Relaxed structures from a DFT study of SiH4 adsorbed on Si-terminated tetragonal MoSi2(112) precovered with 3.6 (Cp) per nm²

They can include metastable forms and reference structures, such as a clean host or a free molecule. Learned potentials proposed many of the starting structures, and made any amorphous part.

A slab (C30H34Mo32Si81), relaxed in rev-vdW-DF2 with the first 64 atoms held:
177
Lattice="12.8556 0 0 -0.0108 12.8556 0 0 0 27.5" pbc="T T F"
Si 0.033 0.033 6
Si 6.461 0.033 6
Si 3.244 3.247 6
Si 9.672 3.247 6
Si 0.028 6.461 6
Si 6.456 6.461 6
Si 3.239 9.675 6
Si 9.667 9.675 6
Si 4.03 0.817 6.673
Si 10.458 0.817 6.673
Si 0.814 4.031 6.673
Si 7.242 4.031 6.673
Si 4.025 7.245 6.673
Si 10.453 7.245 6.673
Si 0.808 10.459 6.673
Si 7.236 10.459 6.673
Mo 1.63 1.631 7.321
Mo 8.058 1.631 7.321
Mo 4.841 4.845 7.321
Mo 11.269 4.845 7.321
Mo 1.624 8.059 7.321
Mo 8.052 8.059 7.321
Mo 4.836 11.273 7.321
Mo 11.263 11.273 7.321
Si 5.657 2.445 7.968
Si 12.085 2.445 7.968
Si 2.44 5.659 7.968
Si 8.868 5.659 7.968
Si 5.652 8.873 7.968
Si 12.079 8.873 7.968
Si 2.435 12.087 7.968
Si 8.863 12.087 7.968
Si 0.015 0.015 8.641
Si 6.443 0.015 8.641
Si 3.226 3.229 8.641
Si 9.654 3.229 8.641
Si 0.01 6.443 8.641
Si 6.438 6.443 8.641
Si 3.221 9.657 8.641
Si 9.649 9.657 8.641
Mo 4.042 0.829 9.289
Mo 10.47 0.829 9.289
Mo 0.826 4.043 9.289
Mo 7.253 4.043 9.289
Mo 4.037 7.257 9.289
Mo 10.465 7.257 9.289
Mo 0.82 10.471 9.289
Mo 7.248 10.471 9.289
Si 1.642 1.643 9.937
Si 8.069 1.643 9.937
Si 4.853 4.857 9.937
Si 11.281 4.857 9.937
Si 1.636 8.071 9.937
Si 8.064 8.071 9.937
Si 4.847 11.285 9.937
Si 11.275 11.285 9.937
Si 5.639 2.427 10.609
Si 12.066 2.427 10.609
Si 2.422 5.641 10.609
Si 8.85 5.641 10.609
Si 5.633 8.855 10.609
Si 12.061 8.855 10.609
Si 2.417 12.069 10.609
Si 8.845 12.069 10.609
Mo 0.015 0.022 11.241
Mo 3.226 3.227 11.242
Mo 0.009 6.451 11.242
Mo 3.221 9.654 11.247
Mo 6.441 0.014 11.261
Mo 9.662 3.226 11.268
Mo 6.435 6.442 11.262
Mo 9.656 9.655 11.269
Si 0.804 4.023 11.836
Si 0.798 10.453 11.839
Si 4.031 0.809 11.859
Si 10.455 0.813 11.865
Si 7.236 4.03 11.869
Si 4.023 7.24 11.862
Si 10.45 7.242 11.864
Si 7.23 10.46 11.872
Si 1.647 1.619 12.733
Si 1.643 8.048 12.737
Si 8.054 1.63 12.759
Si 4.847 4.845 12.759
Si 11.264 4.857 12.755
Si 8.049 8.058 12.754
Si 4.841 11.275 12.769
Si 11.262 11.286 12.759
Mo 5.63 2.419 13.13
Mo 2.401 5.615 13.132
Mo 8.838 5.638 13.142
Mo 5.627 8.844 13.136
Mo 2.398 12.045 13.134
Mo 8.837 12.067 13.144
Mo 12.054 2.408 13.171
Mo 12.048 8.836 13.173
Si 0.034 0.033 13.843
Si 3.271 3.23 13.824
Si 0.023 6.465 13.84
Si 3.277 9.649 13.837
Si 6.457 0.041 13.863
Si 9.661 3.243 13.865
Si 6.458 6.464 13.862
Si 9.658 9.673 13.866
Si 0.8 3.988 14.283
Si 0.828 10.39 14.288
Si 10.454 0.735 14.482
Si 3.956 0.809 14.451
Si 7.214 3.986 14.467
Si 4.005 7.163 14.458
Si 10.431 7.168 14.475
Si 7.221 10.41 14.469
H 2.397 0.9 16.236
H 2.505 7.556 16.255
C 10.723 0.668 16.444
C 3.492 0.792 16.352
C 7.02 3.987 16.405
H 11.079 4.848 16.395
C 10.661 7.08 16.436
C 3.534 7.162 16.361
C 7.061 10.447 16.413
H 11.258 11.316 16.414
H 5.92 4.046 16.48
H 3.042 4.943 16.54
H 5.967 10.568 16.501
H 7.285 1.746 16.647
C 11.45 5.844 16.629
H 3.602 11.386 16.602
C 11.573 12.335 16.634
H 7.236 8.201 16.712
H 9.694 0.608 16.82
H 9.622 7.073 16.791
C 11.553 1.797 16.903
C 7.61 2.739 16.95
H 11.216 2.83 16.927
C 3.593 5.793 16.942
C 11.547 8.159 16.908
H 11.27 9.211 16.928
H 7.65 12.575 16.928
H 4.005 2.902 17.029
H 7.511 6.126 16.985
C 7.604 9.188 16.984
C 3.911 12.365 16.968
C 7.728 5.069 17.124
C 12.69 6.184 17.106
H 4.588 9.031 17.114
C 7.827 11.515 17.091
C 12.797 12.747 17.098
C 4.126 1.833 17.19
C 4.409 7.966 17.243
C 12.785 1.329 17.267
H 0.652 5.496 17.323
C 12.748 7.619 17.276
H 0.796 12.104 17.306
H 0.764 1.932 17.626
H 0.757 8.171 17.639
C 8.566 3.069 17.865
C 8.589 9.501 17.874
C 8.727 10.945 17.941
C 8.639 4.515 17.974
C 4.436 5.807 18.012
C 4.739 12.642 18.016
H 2.116 10.023 18.138
C 4.874 1.226 18.155
C 4.947 7.154 18.196
H 9.182 2.373 18.433
H 9.186 8.795 18.449
H 4.702 4.952 18.634
H 9.323 5.055 18.627
H 9.445 11.472 18.569
H 5.247 11.913 18.646
H 5.487 1.729 18.903
H 5.657 7.454 18.967
Si 2.355 10.027 19.611
H 3.818 10.084 19.879
H 1.782 8.783 20.197
H 1.685 11.22 20.203

A slab (C30H34Mo32Si81), relaxed in rev-vdW-DF2 with the first 64 atoms held:
177
Lattice="12.8556 0 0 -0.0108 12.8556 0 0 0 27.5" pbc="T T F"
Si 0.033 0.033 6
Si 6.461 0.033 6
Si 3.244 3.247 6
Si 9.672 3.247 6
Si 0.028 6.461 6
Si 6.456 6.461 6
Si 3.239 9.675 6
Si 9.667 9.675 6
Si 4.03 0.817 6.673
Si 10.458 0.817 6.673
Si 0.814 4.031 6.673
Si 7.242 4.031 6.673
Si 4.025 7.245 6.673
Si 10.453 7.245 6.673
Si 0.808 10.459 6.673
Si 7.236 10.459 6.673
Mo 1.63 1.631 7.321
Mo 8.058 1.631 7.321
Mo 4.841 4.845 7.321
Mo 11.269 4.845 7.321
Mo 1.624 8.059 7.321
Mo 8.052 8.059 7.321
Mo 4.836 11.273 7.321
Mo 11.263 11.273 7.321
Si 5.657 2.445 7.968
Si 12.085 2.445 7.968
Si 2.44 5.659 7.968
Si 8.868 5.659 7.968
Si 5.652 8.873 7.968
Si 12.079 8.873 7.968
Si 2.435 12.087 7.968
Si 8.863 12.087 7.968
Si 0.015 0.015 8.641
Si 6.443 0.015 8.641
Si 3.226 3.229 8.641
Si 9.654 3.229 8.641
Si 0.01 6.443 8.641
Si 6.438 6.443 8.641
Si 3.221 9.657 8.641
Si 9.649 9.657 8.641
Mo 4.042 0.829 9.289
Mo 10.47 0.829 9.289
Mo 0.826 4.043 9.289
Mo 7.253 4.043 9.289
Mo 4.037 7.257 9.289
Mo 10.465 7.257 9.289
Mo 0.82 10.471 9.289
Mo 7.248 10.471 9.289
Si 1.642 1.643 9.937
Si 8.069 1.643 9.937
Si 4.853 4.857 9.937
Si 11.281 4.857 9.937
Si 1.636 8.071 9.937
Si 8.064 8.071 9.937
Si 4.847 11.285 9.937
Si 11.275 11.285 9.937
Si 5.639 2.427 10.609
Si 12.066 2.427 10.609
Si 2.422 5.641 10.609
Si 8.85 5.641 10.609
Si 5.633 8.855 10.609
Si 12.061 8.855 10.609
Si 2.417 12.069 10.609
Si 8.845 12.069 10.609
Mo 0.015 0.023 11.241
Mo 3.225 3.228 11.241
Mo 0.009 6.451 11.242
Mo 3.221 9.655 11.246
Mo 6.441 0.015 11.261
Mo 9.661 3.227 11.267
Mo 6.434 6.443 11.262
Mo 9.656 9.655 11.269
Si 0.805 4.023 11.836
Si 0.798 10.453 11.839
Si 4.032 0.808 11.859
Si 10.455 0.814 11.865
Si 7.236 4.029 11.869
Si 4.022 7.242 11.861
Si 10.448 7.243 11.864
Si 7.229 10.46 11.872
Si 1.645 1.621 12.733
Si 1.643 8.05 12.738
Si 8.053 1.632 12.763
Si 4.847 4.846 12.757
Si 11.262 4.858 12.754
Si 8.048 8.06 12.756
Si 4.841 11.277 12.771
Si 11.261 11.287 12.759
Mo 5.628 2.42 13.129
Mo 2.401 5.617 13.133
Mo 8.837 5.638 13.142
Mo 5.626 8.846 13.136
Mo 2.398 12.046 13.135
Mo 8.837 12.068 13.144
Mo 12.054 2.409 13.171
Mo 12.048 8.837 13.173
Si 0.031 0.035 13.842
Si 3.266 3.238 13.821
Si 0.019 6.468 13.839
Si 3.275 9.655 13.836
Si 6.454 0.047 13.863
Si 9.657 3.247 13.866
Si 6.454 6.469 13.863
Si 9.656 9.676 13.867
Si 0.785 4.002 14.284
Si 0.819 10.399 14.289
Si 10.448 0.744 14.483
Si 3.93 0.836 14.452
Si 7.195 4.004 14.468
Si 3.992 7.177 14.457
Si 10.423 7.175 14.475
Si 7.212 10.423 14.47
H 2.373 0.862 16.242
H 2.499 7.607 16.25
C 10.718 0.679 16.444
C 3.471 0.823 16.354
C 6.996 3.988 16.406
H 11.023 4.848 16.392
C 10.643 7.087 16.434
C 3.519 7.191 16.359
C 7.059 10.46 16.416
H 11.227 11.321 16.415
H 5.894 3.998 16.481
H 2.975 4.988 16.544
H 5.965 10.579 16.508
H 7.352 1.757 16.631
C 11.41 5.836 16.632
H 3.717 11.434 16.648
C 11.553 12.335 16.636
H 7.24 8.214 16.713
H 9.688 0.631 16.822
H 9.602 7.096 16.783
C 11.56 1.798 16.905
C 7.636 2.76 16.942
H 11.237 2.835 16.928
C 3.545 5.824 16.946
C 11.544 8.15 16.916
H 11.286 9.206 16.935
H 7.644 12.589 16.93
H 3.86 2.973 16.985
H 7.401 6.14 17.002
C 7.604 9.202 16.987
C 3.974 12.437 16.989
C 7.66 5.092 17.133
C 12.651 6.155 17.12
H 4.615 9.039 17.107
C 7.824 11.529 17.093
C 12.78 12.733 17.103
C 4.048 1.916 17.165
C 4.411 7.979 17.24
C 12.785 1.315 17.273
H 0.6 5.454 17.342
C 12.732 7.589 17.294
H 0.771 12.079 17.314
H 0.77 1.908 17.635
H 0.747 8.126 17.665
C 8.578 3.122 17.859
C 8.589 9.517 17.875
C 8.725 10.961 17.942
C 8.592 4.569 17.979
C 4.385 5.823 18.018
C 4.795 12.785 18.022
C 4.843 1.376 18.132
H 2.128 10.037 18.08
C 4.927 7.159 18.198
H 9.222 2.448 18.423
H 9.188 8.811 18.45
H 4.63 4.964 18.644
H 9.254 5.131 18.637
H 9.442 11.49 18.571
H 5.353 12.1 18.66
H 5.433 1.93 18.863
H 5.641 7.446 18.97
Si 2.415 10.027 19.545
H 3.88 10.165 19.769
H 1.933 8.741 20.123
H 1.695 11.167 20.183

A slab (C30H34Mo32Si81), relaxed in rev-vdW-DF2 with the first 64 atoms held:
177
Lattice="12.8556 0 0 -0.0108 12.8556 0 0 0 27.5" pbc="T T F"
Si 0.033 0.033 6
Si 6.461 0.033 6
Si 3.244 3.247 6
Si 9.672 3.247 6
Si 0.028 6.461 6
Si 6.456 6.461 6
Si 3.239 9.675 6
Si 9.667 9.675 6
Si 4.03 0.817 6.673
Si 10.458 0.817 6.673
Si 0.814 4.031 6.673
Si 7.242 4.031 6.673
Si 4.025 7.245 6.673
Si 10.453 7.245 6.673
Si 0.808 10.459 6.673
Si 7.236 10.459 6.673
Mo 1.63 1.631 7.321
Mo 8.058 1.631 7.321
Mo 4.841 4.845 7.321
Mo 11.269 4.845 7.321
Mo 1.624 8.059 7.321
Mo 8.052 8.059 7.321
Mo 4.836 11.273 7.321
Mo 11.263 11.273 7.321
Si 5.657 2.445 7.968
Si 12.085 2.445 7.968
Si 2.44 5.659 7.968
Si 8.868 5.659 7.968
Si 5.652 8.873 7.968
Si 12.079 8.873 7.968
Si 2.435 12.087 7.968
Si 8.863 12.087 7.968
Si 0.015 0.015 8.641
Si 6.443 0.015 8.641
Si 3.226 3.229 8.641
Si 9.654 3.229 8.641
Si 0.01 6.443 8.641
Si 6.438 6.443 8.641
Si 3.221 9.657 8.641
Si 9.649 9.657 8.641
Mo 4.042 0.829 9.289
Mo 10.47 0.829 9.289
Mo 0.826 4.043 9.289
Mo 7.253 4.043 9.289
Mo 4.037 7.257 9.289
Mo 10.465 7.257 9.289
Mo 0.82 10.471 9.289
Mo 7.248 10.471 9.289
Si 1.642 1.643 9.937
Si 8.069 1.643 9.937
Si 4.853 4.857 9.937
Si 11.281 4.857 9.937
Si 1.636 8.071 9.937
Si 8.064 8.071 9.937
Si 4.847 11.285 9.937
Si 11.275 11.285 9.937
Si 5.639 2.427 10.609
Si 12.066 2.427 10.609
Si 2.422 5.641 10.609
Si 8.85 5.641 10.609
Si 5.633 8.855 10.609
Si 12.061 8.855 10.609
Si 2.417 12.069 10.609
Si 8.845 12.069 10.609
Mo 0.014 0.024 11.242
Mo 3.227 3.228 11.246
Mo 0.01 6.451 11.242
Mo 3.22 9.656 11.241
Mo 6.44 0.016 11.262
Mo 9.661 3.228 11.269
Mo 6.436 6.443 11.261
Mo 9.655 9.655 11.267
Si 0.804 4.026 11.839
Si 0.799 10.451 11.836
Si 4.027 0.814 11.861
Si 10.454 0.815 11.864
Si 7.235 4.033 11.872
Si 4.026 7.237 11.859
Si 10.45 7.242 11.866
Si 7.231 10.458 11.869
Si 1.648 1.623 12.738
Si 1.639 8.05 12.734
Si 8.053 1.633 12.755
Si 4.846 4.85 12.77
Si 11.266 4.861 12.76
Si 8.048 8.06 12.761
Si 4.841 11.275 12.757
Si 11.257 11.287 12.755
Mo 5.631 2.419 13.136
Mo 2.403 5.62 13.136
Mo 8.842 5.641 13.144
Mo 5.623 8.849 13.13
Mo 2.395 12.045 13.133
Mo 8.831 12.067 13.142
Mo 12.053 2.41 13.173
Mo 12.048 8.838 13.171
Si 0.021 0.043 13.84
Si 3.278 3.228 13.835
Si 0.023 6.466 13.844
Si 3.26 9.667 13.821
Si 6.458 0.043 13.861
Si 9.659 3.252 13.867
Si 6.447 6.476 13.862
Si 9.65 9.678 13.865
Si 0.819 3.978 14.289
Si 0.774 10.438 14.284
Si 3.992 0.756 14.456
Si 10.417 0.763 14.475
Si 7.209 4.003 14.469
Si 10.433 7.183 14.482
Si 3.924 7.265 14.452
Si 7.187 10.439 14.468
H 2.484 1.155 16.243
H 2.372 7.336 16.246
C 10.644 0.679 16.433
C 3.515 0.766 16.357
C 7.051 4.048 16.414
H 11.245 4.919 16.43
C 10.705 7.129 16.445
C 3.469 7.258 16.356
C 6.992 10.434 16.407
H 11.013 11.296 16.387
H 5.957 4.167 16.501
H 5.891 10.44 16.483
H 3.65 5.004 16.632
C 11.563 5.938 16.642
H 3.016 11.405 16.555
C 11.4 12.284 16.629
H 7.231 1.806 16.726
H 7.363 8.209 16.653
H 9.603 0.689 16.784
H 9.676 7.074 16.823
C 11.545 1.742 16.914
H 11.286 2.798 16.937
H 7.636 6.18 16.914
C 11.539 8.258 16.895
H 11.206 9.292 16.912
C 7.596 2.795 16.992
C 3.941 5.995 16.98
C 7.64 9.217 16.955
H 3.933 9.389 17.001
C 3.564 12.259 16.952
H 7.382 12.595 16.983
H 4.56 2.646 17.094
C 7.816 5.122 17.084
C 12.789 6.351 17.1
C 7.648 11.55 17.124
C 12.641 12.601 17.115
C 4.383 1.582 17.234
C 4.087 8.325 17.171
C 12.733 1.18 17.292
H 0.786 5.705 17.31
C 12.771 7.789 17.26
H 0.589 11.899 17.336
H 0.752 8.392 17.614
H 0.749 1.715 17.666
C 8.583 3.114 17.877
C 8.719 4.559 17.935
C 8.579 9.593 17.87
C 4.779 6.307 18.011
C 8.582 11.041 17.977
C 4.401 12.286 18.026
H 2.076 3.647 18.102
C 4.867 7.751 18.131
C 4.918 0.782 18.198
H 9.226 8.928 18.44
H 9.183 2.412 18.456
H 9.437 5.091 18.559
H 5.316 5.599 18.641
H 9.239 11.614 18.631
H 4.667 11.438 18.658
H 5.479 8.279 18.862
H 5.623 1.091 18.97
Si 2.379 3.641 19.563
H 3.849 3.753 19.768
H 1.882 2.367 20.155
H 1.687 4.796 20.202

A slab (C30H34Mo32Si81), relaxed in rev-vdW-DF2 with the first 64 atoms held:
177
Lattice="12.8556 0 0 -0.0108 12.8556 0 0 0 27.5" pbc="T T F"
Si 0.033 0.033 6
Si 6.461 0.033 6
Si 3.244 3.247 6
Si 9.672 3.247 6
Si 0.028 6.461 6
Si 6.456 6.461 6
Si 3.239 9.675 6
Si 9.667 9.675 6
Si 4.03 0.817 6.673
Si 10.458 0.817 6.673
Si 0.814 4.031 6.673
Si 7.242 4.031 6.673
Si 4.025 7.245 6.673
Si 10.453 7.245 6.673
Si 0.808 10.459 6.673
Si 7.236 10.459 6.673
Mo 1.63 1.631 7.321
Mo 8.058 1.631 7.321
Mo 4.841 4.845 7.321
Mo 11.269 4.845 7.321
Mo 1.624 8.059 7.321
Mo 8.052 8.059 7.321
Mo 4.836 11.273 7.321
Mo 11.263 11.273 7.321
Si 5.657 2.445 7.968
Si 12.085 2.445 7.968
Si 2.44 5.659 7.968
Si 8.868 5.659 7.968
Si 5.652 8.873 7.968
Si 12.079 8.873 7.968
Si 2.435 12.087 7.968
Si 8.863 12.087 7.968
Si 0.015 0.015 8.641
Si 6.443 0.015 8.641
Si 3.226 3.229 8.641
Si 9.654 3.229 8.641
Si 0.01 6.443 8.641
Si 6.438 6.443 8.641
Si 3.221 9.657 8.641
Si 9.649 9.657 8.641
Mo 4.042 0.829 9.289
Mo 10.47 0.829 9.289
Mo 0.826 4.043 9.289
Mo 7.253 4.043 9.289
Mo 4.037 7.257 9.289
Mo 10.465 7.257 9.289
Mo 0.82 10.471 9.289
Mo 7.248 10.471 9.289
Si 1.642 1.643 9.937
Si 8.069 1.643 9.937
Si 4.853 4.857 9.937
Si 11.281 4.857 9.937
Si 1.636 8.071 9.937
Si 8.064 8.071 9.937
Si 4.847 11.285 9.937
Si 11.275 11.285 9.937
Si 5.639 2.427 10.609
Si 12.066 2.427 10.609
Si 2.422 5.641 10.609
Si 8.85 5.641 10.609
Si 5.633 8.855 10.609
Si 12.061 8.855 10.609
Si 2.417 12.069 10.609
Si 8.845 12.069 10.609
Mo 0.014 0.023 11.242
Mo 3.227 3.227 11.247
Mo 0.01 6.45 11.241
Mo 3.22 9.655 11.242
Mo 6.44 0.015 11.262
Mo 9.661 3.227 11.269
Mo 6.436 6.442 11.261
Mo 9.656 9.654 11.268
Si 0.803 4.025 11.838
Si 0.799 10.451 11.835
Si 4.028 0.813 11.861
Si 10.455 0.814 11.864
Si 7.234 4.033 11.872
Si 4.027 7.235 11.859
Si 10.45 7.241 11.865
Si 7.23 10.458 11.869
Si 1.648 1.621 12.737
Si 1.64 8.048 12.732
Si 8.053 1.63 12.752
Si 4.847 4.849 12.773
Si 11.267 4.859 12.76
Si 8.048 8.058 12.759
Si 4.842 11.274 12.76
Si 11.258 11.286 12.757
Mo 5.632 2.417 13.135
Mo 2.403 5.618 13.134
Mo 8.842 5.639 13.143
Mo 5.624 8.847 13.13
Mo 2.395 12.043 13.132
Mo 8.832 12.066 13.142
Mo 12.053 2.408 13.173
Mo 12.048 8.836 13.171
Si 0.025 0.04 13.842
Si 3.28 3.224 13.836
Si 0.026 6.463 13.843
Si 3.263 9.663 13.822
Si 6.461 0.038 13.863
Si 9.661 3.247 13.865
Si 6.45 6.472 13.863
Si 9.653 9.673 13.866
Si 0.825 3.972 14.287
Si 0.784 10.425 14.282
Si 4 0.747 14.456
Si 10.423 0.754 14.475
Si 7.224 3.985 14.469
Si 10.439 7.173 14.481
Si 3.931 7.258 14.451
Si 7.201 10.418 14.467
H 2.375 7.285 16.241
H 2.5 1.135 16.254
C 3.531 0.742 16.359
C 10.66 0.669 16.434
C 7.067 4.023 16.412
H 11.262 4.899 16.412
C 10.712 7.106 16.442
C 3.473 7.227 16.353
C 7.004 10.414 16.405
H 11.122 11.302 16.399
H 5.974 4.156 16.5
H 5.904 10.469 16.48
H 3.033 11.379 16.526
H 3.698 4.975 16.602
C 11.574 5.918 16.631
H 7.273 8.172 16.645
C 11.469 12.308 16.628
H 7.21 1.776 16.72
H 9.622 0.637 16.792
H 9.683 7.043 16.82
C 11.52 1.77 16.902
H 11.217 2.814 16.922
H 7.686 6.144 16.92
C 11.54 8.236 16.901
C 7.598 9.166 16.946
H 11.201 9.268 16.925
C 3.581 12.227 16.934
C 7.59 2.758 16.99
C 3.967 5.967 16.965
H 3.892 9.359 17.027
H 7.495 12.553 16.983
H 4.581 2.611 17.12
C 7.846 5.082 17.089
C 12.798 6.333 17.093
C 7.714 11.496 17.122
C 12.702 12.68 17.099
C 4.404 1.545 17.244
C 4.064 8.296 17.186
C 12.736 1.261 17.268
H 0.798 5.69 17.301
C 12.774 7.77 17.263
H 0.682 12.014 17.314
H 0.732 1.838 17.625
H 0.753 8.374 17.621
C 8.574 3.06 17.883
C 8.735 4.503 17.944
C 8.557 9.497 17.858
C 4.791 6.282 18.006
C 8.63 10.943 17.966
C 4.422 12.238 18.005
H 2.127 3.658 18.126
C 4.847 7.726 18.146
C 4.942 0.73 18.195
H 9.177 8.802 18.424
H 9.157 2.347 18.465
H 9.458 5.022 18.573
H 5.339 5.577 18.63
H 4.69 11.381 18.624
H 9.318 11.484 18.616
H 5.441 8.257 18.889
H 5.649 1.029 18.968
Si 2.41 3.723 19.59
H 3.881 3.694 19.814
H 1.837 4.984 20.139
H 1.776 2.549 20.254

A slab (C30H34Mo32Si81), relaxed in rev-vdW-DF2 with the first 64 atoms held:
177
Lattice="12.8556 0 0 -0.0108 12.8556 0 0 0 27.5" pbc="T T F"
Si 0.033 0.033 6
Si 6.461 0.033 6
Si 3.244 3.247 6
Si 9.672 3.247 6
Si 0.028 6.461 6
Si 6.456 6.461 6
Si 3.239 9.675 6
Si 9.667 9.675 6
Si 4.03 0.817 6.672
Si 10.458 0.817 6.672
Si 0.814 4.031 6.672
Si 7.242 4.031 6.672
Si 4.025 7.245 6.672
Si 10.453 7.245 6.672
Si 0.808 10.459 6.672
Si 7.236 10.459 6.672
Mo 1.63 1.631 7.32
Mo 8.058 1.631 7.32
Mo 4.841 4.845 7.32
Mo 11.269 4.845 7.32
Mo 1.624 8.059 7.32
Mo 8.052 8.059 7.32
Mo 4.836 11.273 7.32
Mo 11.263 11.273 7.32
Si 5.657 2.445 7.968
Si 12.085 2.445 7.968
Si 2.44 5.659 7.968
Si 8.868 5.659 7.968
Si 5.652 8.873 7.968
Si 12.079 8.873 7.968
Si 2.435 12.087 7.968
Si 8.863 12.087 7.968
Si 0.015 0.015 8.641
Si 6.443 0.015 8.641
Si 3.226 3.229 8.641
Si 9.654 3.229 8.641
Si 0.01 6.443 8.641
Si 6.438 6.443 8.641
Si 3.221 9.657 8.641
Si 9.649 9.657 8.641
Mo 4.042 0.829 9.289
Mo 10.47 0.829 9.289
Mo 0.826 4.043 9.289
Mo 7.253 4.043 9.289
Mo 4.037 7.257 9.289
Mo 10.465 7.257 9.289
Mo 0.82 10.471 9.289
Mo 7.248 10.471 9.289
Si 1.642 1.643 9.937
Si 8.069 1.643 9.937
Si 4.853 4.857 9.937
Si 11.281 4.857 9.937
Si 1.636 8.071 9.937
Si 8.064 8.071 9.937
Si 4.848 11.285 9.937
Si 11.275 11.285 9.937
Si 5.639 2.427 10.609
Si 12.066 2.427 10.609
Si 2.422 5.641 10.609
Si 8.85 5.641 10.609
Si 5.633 8.855 10.609
Si 12.061 8.855 10.609
Si 2.417 12.068 10.609
Si 8.844 12.068 10.609
Mo 0.015 0.023 11.241
Mo 3.225 3.227 11.242
Mo 0.009 6.452 11.242
Mo 3.221 9.655 11.246
Mo 6.441 0.015 11.261
Mo 9.661 3.227 11.267
Mo 6.435 6.443 11.262
Mo 9.656 9.655 11.268
Si 0.804 4.024 11.836
Si 0.798 10.453 11.839
Si 4.031 0.809 11.859
Si 10.455 0.814 11.865
Si 7.236 4.029 11.869
Si 4.022 7.241 11.861
Si 10.449 7.243 11.864
Si 7.23 10.46 11.872
Si 1.646 1.621 12.733
Si 1.643 8.049 12.738
Si 8.054 1.631 12.762
Si 4.847 4.846 12.757
Si 11.263 4.858 12.756
Si 8.048 8.059 12.755
Si 4.841 11.276 12.77
Si 11.261 11.286 12.759
Mo 5.629 2.42 13.13
Mo 2.401 5.616 13.132
Mo 8.837 5.638 13.142
Mo 5.627 8.846 13.136
Mo 2.398 12.046 13.134
Mo 8.837 12.068 13.143
Mo 12.054 2.409 13.171
Mo 12.048 8.837 13.173
Si 0.032 0.034 13.841
Si 3.269 3.234 13.822
Si 0.02 6.467 13.84
Si 3.276 9.652 13.836
Si 6.455 0.045 13.863
Si 9.66 3.246 13.866
Si 6.456 6.467 13.863
Si 9.655 9.676 13.866
Si 0.793 3.995 14.284
Si 0.822 10.396 14.288
Si 10.453 0.737 14.482
Si 3.941 0.823 14.453
Si 7.205 3.995 14.468
Si 3.999 7.171 14.456
Si 10.422 7.176 14.475
Si 7.212 10.423 14.47
H 2.382 0.902 16.24
H 2.496 7.575 16.249
C 10.718 0.675 16.444
C 3.478 0.814 16.355
C 7.01 3.986 16.407
H 11.054 4.853 16.395
C 10.649 7.088 16.435
C 3.526 7.182 16.358
C 7.054 10.458 16.414
H 11.203 11.311 16.413
H 5.909 3.997 16.484
H 5.959 10.566 16.503
H 7.37 1.757 16.644
H 3.034 4.966 16.554
C 11.431 5.847 16.629
H 3.623 11.414 16.636
C 11.539 12.321 16.638
H 7.258 8.213 16.705
H 9.687 0.636 16.819
H 9.609 7.087 16.788
C 11.571 1.784 16.907
C 7.653 2.763 16.949
H 11.259 2.825 16.929
C 3.585 5.818 16.949
C 11.541 8.162 16.907
H 11.271 9.215 16.928
H 7.616 12.591 16.937
H 3.959 2.941 17
H 7.412 6.142 16.99
C 7.611 9.204 16.982
C 3.922 12.403 16.984
C 7.674 5.095 17.126
C 12.674 6.181 17.103
H 4.58 9.057 17.095
C 7.807 11.532 17.096
C 12.77 12.706 17.108
C 4.101 1.876 17.174
C 4.402 7.993 17.233
C 12.789 1.288 17.279
H 0.634 5.49 17.318
C 12.74 7.616 17.274
H 0.754 12.043 17.32
H 0.779 1.871 17.645
H 0.753 8.165 17.634
C 8.596 3.131 17.862
C 8.591 9.525 17.874
C 8.712 10.971 17.946
C 8.607 4.579 17.974
C 4.429 5.839 18.018
C 4.754 12.707 18.021
C 4.868 1.295 18.14
C 4.941 7.188 18.191
H 2.115 10.04 18.176
H 9.243 2.461 18.428
H 9.196 8.824 18.448
H 4.697 4.989 18.646
H 9.27 5.146 18.628
H 9.421 11.505 18.579
H 5.277 11.994 18.658
H 5.479 1.817 18.875
H 5.651 7.495 18.959
Si 2.427 9.915 19.63
H 3.887 10.103 19.844
H 2.015 8.562 20.099
H 1.669 10.96 20.375
